With SOGGA, we obtain for Sc6Ir3RhCu2 (Cm) (remark: doubtful: it includes the strain energy of another functional's geometry) an E_mix (ref. Sc₃Ir₂Cu and Sc₃Rh₂Cu, both Cmmm) of -2.788 meV atom⁻¹.